First-principles data

According to r2SCAN+D3(BJ), a 2D sheet of Hf3S4Se2 (P31m) (4 layers thick) (remark: doubtful) has an ionization energy of 6.25 eV.